First-principles data

When tetragonal Ba₂Bi [I4/mmm] is calculated with r²SCAN+rVV10, the ρ_calc is 6.04 g/cc, the signed distance to the hull of all other phases (positive above) is 20 meV/atom, the E_coh is 3.34 eV per atom and the total DOS at the Fermi energy is 0.41 per eV per atom. When tetragonal LaCoSb₂ [P4/nmm] is calculated with r2SCAN, the maximum atomic magnetic moment μ_max is 1.46 μ_B, the magnetization is 0.00 T, the magnitude of the spin polarization at the Fermi level is 0.00 % and the energy advantage of parallel spin alignment over the best alternative arrangement is -23 meV per magnetic atom.